Formula & Space group & Theory & Volume per atom [Å³ per atom] \\
\hline
AgYSrSe3 & Cmcm & MACE-MPA-0 (machine-learned potential) & 26.0 \\